According to r2SCAN on HSE06 geometries, a fluorine-on-oxygen substitution complexed with a fluorine-on-oxygen substitution in HfZrO₄ in Pc, no. 7 (polar orthorhombic phase, Hf and Zr in alternate (001) planes, charge -1, spin 1/2, on the O site with 1 Hf and 2 Zr at a mean 2.11 Å and the O site with 1 Hf and 2 Zr at a mean 2.11 Å, about C1 symmetry, nucleus: Hf with 7 O at 2.04 to 2.23 Å, 3.5 Å from the atom with the most spin) (remark: this charge is never the stable one) has a Voronoi spin population of the atom of 0.057 electrons. According to TASK on r2SCAN geometries, heavily iodine-doped ZnSe (F-43m, 1.4×10²¹ dopant atoms/cm³ on 6.25% of the selenium sites) (periodic neutral impurities, r2SCAN lattice of the undoped host, spin-orbit coupling neglected) (remark: not checked against measurements) has a M_rms·V_cell for dopant scattering of electrons (q = 1.11 Å⁻¹, states 1.25 eV from Ec) of 33 eV Å³.